First-principles data

CaF2, (010) film, about 7 Å thick, with Cl for the outermost F; HSEsol; ionization potential 9.10 eV
NaAg2SbS4 (100) in I-42m, slab thickness = 9.1 Å; LDA; ionization potential 5.53 eV